Computed values

PET-MAD-S 1.6 (machine-learned potential) gives antimony at the selenium position (Sb_Se) (site 1 of 2) in InScSe2 (R3m) (substituted fraction x = 1/26) an energy of substitution of 1.96 eV.
PBEsol predicts that iodine at the tellurium position (I_Te) in Cr5Te4Se4 (C2/m) (substituted fraction x = 1/8) has a density of states within about 0.4 eV of the Fermi energy of 0.388 states/eV per atom, a spin polarisation of the electronic states near the Fermi level of 75.91 %, a cell spin magnetic moment of 29.07 μ_B and a maximum site-projected spin moment of 2.963 μ_B.
PBEsol predicts that phosphorus at the carbon position (P_C) in orthorhombic W2C (25% P doping) has a density of states within about 0.4 eV of the Fermi energy of 0.513 states/eV per atom.
SevenNet-l3i5 (machine-learned potential) predicts that tantalum at the tungsten position (Ta_W) in Pt3W (P63/mmc) (substituted fraction x = 1/6) has an energy of substitution of -1.47 eV.